Calculations on Al-site Na in cubic Mo3Al in Pm-3n, No. 223 with DFT-r2SCAN yield a Bader charge on Na of 0.69 e, a μ(Na) of 0 μ_B, a V_rel of 2.8 Å3 and a nearest Na–Mo separation of 2.79 angstrom.

With DD-r²SCAN + one-dimensional multiphonon theory with HSE06 coupling, we obtain for Au on a lattice site paired with an interstitial vanadium atom in Si-I (net spin 1 μB at charge +1 and 2 μB at charge 0) (remark: may be a broken-symmetry spin state; from an extrapolated curve; other routes probably dominate; such values missed their lab check badly, and real capture can be far faster) a direct nonradiative multiphonon hole capture cross section at T = 300 K, initial charge state 0 of 7.1e-18 cm².

With r²SCAN ΔSCF on r²SCAN+rVV10 geometries, we obtain for a C atom (in C5H13InNO; bonded to 2 H and 2 C) of the adsorbed product of the step O-InMe(dmp)* + H2O → O-In(OH)(dmp)* + CH4 (earlier: InMe2(dmp) binds at O-H and loses Me as CH4; dmp = 3-dimethylaminopropyl) on hydroxylated wurtzite ZnO(0001), with 5.6 bridging OH per nm² (coverage 0.92 per nm²) (remark: its lab check passed, but had no case like this; the slab has an unscreened polarization field; the slab's own field lowers the top's lines by roughly 0.2 eV against the substrate's; the product may have lower forms) a C 1s core-level binding energy (CLBE, from the surface's pre-adsorption vacuum level, aligned to one measured peak) of 288.71 eV.

Calculations on an interstitial Ti atom in α-quartz GeO2 in P3_121, No. 152 (in the lowest form on its migration path) with DD-r²SCAN (remark: not checked against measurements) yield a lowest principal value of the elastic dipole tensor for q = +2, EF = E_VBM (positive = expansive) of 1.1 eV, an intermediate principal value of the elastic dipole tensor (positive = expansive) for charge state +2, Fermi level at the VBM of 5.7 eV and a P_max(q = +2, EF = E_VBM), largest eigenvalue of the elastic dipole tensor (positive = expansion) of 7.4 eV.

Calculations on Si on As's site in InAl3As4 in P-43m (an ordered alloy) with DFT-HSE06 (remark: not converged with the cell's size; not checked against measurements) yield a (-1/0) thermodynamic transition level above the valence band edge of 0.31 eV and a (-1/0) thermodynamic transition level below the conduction band edge of 1.84 eV.

Calculations on O-site H in bixbyite In2O3 in Ia-3, No. 206 (charge +1) with HSE06 (partly with r²SCAN force constants) + T-matrix (remark: not checked against measurements; the defect's scattering is probably a little low; a charged defect's resonance can depend on the cell's size; rough, as an atom is too loosely held to be harmonic) yield a lowest phonon resonance frequency (sharp or broad resonance) in the scattering phase shifts of 2.1 THz.

With HSE06-D3//r²SCAN+rVV10, we obtain for ZrCl4 on fluorinated anatase TiO2(001) with on-top F at 4.7 nm⁻² (coverage 0.78 per nm², intact) (remark: not checked against measurements; the real surface's reconstruction is left out) an adsorption energy (negative if bound) of -2.26 eV.

With PBEsol on HSE06 geometries, we obtain for an N vacancy (charge 0; spin moment 1 μB; 1.2 Å into the amorphous Si3N4 from the interface; nearest its centre are Si at 1.6 Å, Si at 1.8 Å and Si at 2.2 Å) in a stack of Si3N4/Si(111) interface (remark: atoms' shifts narrowly missed their lab check; one small model of the interface) a defect-induced initial-state Si 2p core-level shift for one atom 1.6 Å from the defect center of -0.12 eV, a defect-induced initial-state Si 2p core-level shift for one atom 1.8 Å from the defect center of 0.20 eV, a defect-induced initial-state Si 2p core-level shift for one atom 2.2 Å from the defect center of -0.28 eV, an initial-state ΔBE(N 1s) due to the defect (single atom, lower ΔBE of 2 site types 2.7 Å from defect center) of 0.18 eV, a defect-induced N 1s BE shift without final-state effects (one atom 2.7 Å from the defect center, higher signed value of the 2 site types there) of 0.32 eV and a defect-induced initial-state Si 2p core-level shift for one atom 2.9 Å from the defect center of 0.23 eV.

With DFT-HSE06, we obtain for Hf-site Ba paired with Hf-site Ta in monoclinic HfO2 in P2_1/c, No. 14 (charge -2, spin 1/2, about C1 symmetry, nucleus: O with 3 Hf at 2.02 to 2.40 Å, 1 O at 2.32 Å and 1 Ta at 2.35 Å, 2.35 Å from the atom with the most spin) a Fermi contact hyperfine coupling a_iso of ¹⁷O of -0.34 MHz, an anisotropic ¹⁷O hyperfine coupling constant b (A∥ = a + 2b) of -2.97 MHz, an oxygen-17 quadrupole coupling constant (QCC) of 1.77 MHz, an asymmetry parameter η of 0.78, a spin density integrated over the atom's Voronoi cell of 0.032 electrons and a local p-channel spin population (PAW-sphere projection) of 0.003 electrons.

With PBEsol ΔSCF on r²SCAN+rVV10 geometries, we obtain for a C atom (bonded to 2 F and C, and to N of the surface; one of 2 alike) of intact adsorbed hexafluorobutadiene on clean (10-10)-oriented GaN surface (coverage 1.01 per nm²) (remark: its lab check passed, but had no case like this) a C 1s core-level binding energy (CLBE, from the surface's pre-adsorption vacuum level, aligned to one measured peak) of 294.45 eV.

With PBEsol on HSE06 geometries, we obtain for O-site Cl paired with Ga-site Fe in beta-Ga2O3 (charge +1, spin 5/2, on the O site with 3 Ga at a mean 1.91 Å and the Ga site with 6 O at a mean 2.00 Å, about C1 symmetry, nucleus: O with 2 Ga at 1.84 to 1.85 Å and 1 Fe at 1.93 Å, 1.93 Å from the atom with the most spin) a Fermi contact hyperfine coupling a_iso of ¹⁷O of -16.2 MHz, an anisotropic ¹⁷O hyperfine coupling constant b (A∥ = a + 2b) of 2.10 MHz, an oxygen-17 quadrupole coupling constant (QCC) of 5.12 MHz and a spin density integrated over the atom's Voronoi cell of 0.174 electrons.

With DFT-r2SCAN, we obtain for an O atom (bonded to 3 In; 3.91 Å from the defect) at interstitial H (charge -1; as H on metal; nearest metals In at 1.8 Å, In at 2.2 Å, In at 2.8 Å, In at 3.0 Å and In at 3.3 Å) in amorphous oxide of In and Zn in the atomic ratio 5:1 (remark: such values missed their lab check; a learned potential made the glass; the structure isn't a minimum in HSE06; usually not the lowest form at this charge) an electric quadrupole coupling constant C_Q of the O-17 nucleus of 4.87 MHz and an electric field gradient asymmetry parameter of 0.42.

Calculations on an O atom (bonded to 1 Ga and 3 Zn; 2.72 Å from the defect) at an O vacancy (charge 0; the missing O was bonded to 2 Ga and 1 Zn; nearest metals Ga at 1.6 Å, Ga at 1.8 Å, Zn at 2.5 Å, Zn at 3.0 Å and Zn at 3.4 Å) in amorphous Ga-Zn oxide (Ga:Zn = 1:5) with HSE06 on r²SCAN geometries (remark: such values missed their lab check; a learned potential made the glass) yield an electric quadrupole coupling constant C_Q of the O-17 nucleus of -0.63 MHz.

Calculations on rock salt ZnO with Li on 4.17% of the cation sites and Al on 4.17% of the cation sites (stress-free, one quasi-random Zn44Li2Al2O48 cell) with r²SCAN+rVV10 yield a mean qB(Zn) of 1.33 e, a mean qB(Al) of 2.58 e, a mean qB(Li) of 0.90 e and a mean qB(O) of -1.37 e.

With rev-vdW-DF2, we obtain for CH3CH2CH2CH* → CH3CH2CH2C* + H* on Pt(111) (remark: this method missed its lab check) an activation energy from the adsorbed reactant of 0.18 eV.

Calculations on B-site Si paired with a B vacancy defect in c-BN (charge 0, spin 1, about Cs symmetry, nucleus: B with 4 N at 1.51 to 1.58 Å, 4.1 Å from the atom with the most spin, mean of 2 alike) with r²SCAN on HSE06 geometries (remark: in a test radical the isotropic part was over 25% off the all-electron value) yield an isotropic hyperfine parameter a for ¹¹B of -7.49 MHz and a ¹¹B anisotropic hyperfine constant b (A∥ = a + 2b) of 1.20 MHz.

Calculations on Zr-site Y paired with an interstitial H atom in zircon-type ZrSiO4 (in its lowest form at each charge) with DD-r²SCAN (remark: the pair may not be bound; not checked against measurements) yield a defect relaxation volume in charge state -2 at EF = E_VBM of 11.4 Å3, an Ω_rel for q = -2 with EF at the conduction-band minimum of 2.8 Å3, a dE_f/dε_∥ ((001) biaxial strain, tension positive, charge state -2, EF = E_VBM) of -141 meV/%, a rate of change of the formation energy with uniaxial-stress tensile strain along [100], q = -2, Fermi energy at the valence band edge, lowest value over orientations of -95 meV/% and a max ∂E_form/∂ε for [100] uniaxial stress, tension positive, maximum taken over orientations, charge state q = -2, εF = VBM of -39 meV/%.

Calculations on gallium interstitial in amorphous Ta3N5 (charge +3, mean over cells) with DFT-r2SCAN (remark: a learned potential made the glass) yield a Bader charge of Ga at the transition state of migration of 1.61 e, a net spin moment at the transition state of migration of 0.0 μ_B, a distance from Ga to its nearest atom at the transition state of migration of 1.85 angstrom and a strain energy of the glass at the transition state of migration of 4.54 eV.

With DFT-HSE06, we obtain for a Mg vacancy defect in B1 MgO (net spin 4 μB at charge +2 and 3 μB at charge +1) (remark: the spin is unsure; the carrier changes its orbital on the way; from an extrapolated curve; such barriers missed their lab check, and real ones can be far lower) a Marcus barrier height for hole trapping at the defect with charge +1 of 0.21 eV.

With HISS, we obtain for La-site Co in hexagonal La2O3 in P-3m1, No. 164 (net spin 3 μB at charge -1 and 2 μB at charge -2, in a metastable form at charge -2) (remark: it has rearranged away from the named sites; one vibration describes it poorly; the host also self-traps holes; such values missed their lab check) a free-to-bound emission linewidth at 0 K (hole capture in charge state -2) of 0.41 eV.

With RPBE//rev-vdW-DF2, we obtain for Ru(CH3CH(CH2)CH3)Cl(CO)3(ad) + H(ad) → RuCl(CO)3(ad) + CH3CH(CH3)CH3(ad) (RuAl(110) slab, Al/Ru termination) (remark: this method puts whole depositions too far uphill; a ligand is bound by another atom than usual) a ΔE_rxn (species adsorbed separately) of -0.28 eV.

With r²SCAN+rVV10, we obtain for Ca,Ta-codoped polar orthorhombic Hf0.5Zr0.5O2 (Pca2₁) with 6.25% Ca and 12.5% Ta on the cation sites (stress-free, one quasi-random Hf13Zr13Ta4Ca2O64 cell) (remark: not checked against measurements) an average ion-clamped dielectric constant ε∞ of 4.92.

Calculations on O-site C paired with O-site C in corundum (Al2O3) (in its lowest form at each charge) with DD-r²SCAN (remark: not checked against measurements) yield a defect relaxation volume in charge state +2 at EF = E_VBM of 11.2 Å3, an Ω_rel for q = +2 with EF at the conduction-band minimum of 27.3 Å3, a dE_f/dε_∥ ((001) biaxial strain, tension positive, charge state +2, EF = E_VBM) of -182 meV/%, a rate of change of the formation energy with uniaxial-stress tensile strain along [100], q = +2, Fermi energy at the valence band edge, lowest value over orientations of -95 meV/% and a max ∂E_form/∂ε for [100] uniaxial stress, tension positive, maximum taken over orientations, charge state q = +2, εF = VBM of -46 meV/%.

With r²SCAN+rVV10, we obtain for the etch step (*N)SiF3 + HF(g) → *NH + SiF4(g) (HF breaking the last Si-N back bond, with a neighbouring group of the surface as the proton's relay; once the site has reacted with 2 HF) on (0001) surface of β-Si3N4 terminated by OH (6.0 nm⁻²) and NH (6.0 nm⁻²) (1.50 nm² cell) (remark: this method missed its lab check on barriers; a lower path may exist; the surface is metastable, as it has a lower form) an activation energy from the adsorbed state of 1.96 eV, a saddle-point energy relative to the separated-reactant asymptote of 1.29 eV and an E(TS) − E(adsorbed products) of 2.24 eV.

With DD-PBE0 on r²SCAN geometries, we obtain for an interstitial Pt atom in fluorinated silicate glass (SiOF) containing 7% F (charge 0, mean over cells' lowest sites) (remark: not checked against measurements; the glass is a bond-switching model) an E_sol (ref. free Pt atom) of -0.88 eV.

Calculations on an In atom (bonded to 5 O and 1 H; to 5 O without the defect; 1.88 Å from the defect) at interstitial H (charge -1; as H on metal; nearest metals In at 1.8 Å, In at 1.9 Å, In at 3.0 Å, In at 3.1 Å and In at 3.1 Å) in amorphous oxide of In and Ga in the atomic ratio 3:1 with DFT-r2SCAN (remark: such values missed their lab check, which had only other elements; a learned potential made the glass; usually not the lowest form at this charge) yield a ¹¹⁵In quadrupolar coupling constant C_Q of -237 MHz and an electric field gradient asymmetry parameter of 0.21.

Calculations on layered hexagonal Zn0.67Mg0.33O, held flat, with Al substituted on 4.17% of cation sites and 2.08% of cation sites left vacant for charge compensation (stress-free, one quasi-random Zn29Mg16Al2O48 cell) with r²SCAN+rVV10 yield an effective coordination number around Zn of 4.6, an average bond length of Zn of 2.035 angstrom, an effective coordination number around Mg of 4.7, an average bond length of Mg of 2.022 angstrom, an effective coordination number around Al of 4.3 and an average bond length of Al of 1.847 angstrom.

Calculations on a Ga atom (bonded to 4 O at 1.84 to 1.89 Å) in amorphous oxide of In and Ga in the atomic ratio 1:1 (defect-free, quenched sample 8) with DFT-r2SCAN (remark: such values missed their lab check; a learned potential made the glass) yield a ⁷¹Ga quadrupolar coupling constant C_Q of 19.2 MHz and an electric field gradient asymmetry parameter of 0.35.

With LAK on r²SCAN geometries, we obtain for an O atom (bonded to 3 Ga; 3.00 Å from the defect) at interstitial H (charge +1; as a hydroxyl; nearest metals Ga at 2.4 Å, Ga at 2.5 Å, Ga at 2.6 Å, Ga at 3.0 Å and Ga at 3.4 Å) in amorphous oxide of In and Ga in the atomic ratio 1:5 (remark: such values missed their lab check; a learned potential made the glass) an electric quadrupole coupling constant C_Q of the O-17 nucleus of 3.84 MHz.

Calculations on the reaction Sc(acac)3* → Sc(CH3C(O)CHC(CH2)O)(acac)2* + H* on Al/Sc-terminated Al3Sc(111) precovered with 15.3 Al per nm² (2.03 nm² cell, acac: acetylacetonate) with harmonic transition-state theory on r²SCAN+rVV10//rev-vdW-DF2 (remark: the same calculation in rev-vdW-DF2 missed its lab check on clean surfaces' barriers; the surface itself rearranges; the layer rearranges into a higher form than its reference, and a lower one may exist; may be too fast, as any rise to the separated fragments isn't counted) yield a reactive sticking coefficient at 300 °C (log10) of 0.0.

With RPBE//r²SCAN+rVV10, we obtain for the reaction HCl(g) → Cl(surface) + 1/2 H2(g) on Cl/4H-SiC(11-20) at 11.2 Cl per nm², starting from the bare surface (1.07 nm² cell) (remark: r2SCAN+rVV10 missed its lab check on metals; a rebuilt layer, which a real surface needn't reach) a mean reaction energy between zero coverage and this coverage of -0.67 eV.

Calculations on Mn at the coincidence interface of Cu(111) with two sheets of 2H-MoS2 (one solute atom per 1.04 nm², matched at 19:12 surface cells, rotated by 6.6°, MoS2 strained by -0.2% and -0.2%) with r²SCAN+rVV10 (remark: not checked against measurements; an idealized interface, with no sites tried inside the MoS2) yield a free-surface segregation energy in copper, solute on the Cu fracture surface, referenced to a bulk substitutional site (negative if bound) of -0.14 eV.